{"compound": "orthorhombic tungsten semicarbide (W2C)", "space_group": "Pbcn", "system": "helium in an interstitial position", "method": "DFT (r2SCAN)", "binding energy of one added He atom [eV]": -4.66, "volume that one added He atom takes up [Å³]": 5.4, "change of the cell's net moment with one He atom added [μB]": 0.00}